[HISS] oxygen vacancy near the SiO2/Si(110) interface, layer: amorphous SiO2, distance from interface 1: 2.4 Å, bonded atoms: 2 Si (remark: one site in one model; a metastable level in HSE06; not converged with the cell's size; the same calculation in HSE06 missed its lab check): transition level above valence band of Si (+2/+1) = 0.60 eV